Calculated properties

Sr2TiGeO6 (space group P4/mmm), (001)-oriented surface by r2SCAN → surface formation energy 1.23 J/m2
Sr3MgCdSb2Te2 (space group P2/m), (001)-oriented surface by r²SCAN+rVV10 → surface formation energy 0.60 J/m2
Sr3VO5 (space group P4/ncc) by r2SCAN (remark: the magnetic order is undecided) → total magnetic moment per atom 0.11 μB/atom
In3AsSe2 (space group P3m1) by r²SCAN+rVV10 → modulus of elasticity in shear 18 GPa, Young's modulus 45 GPa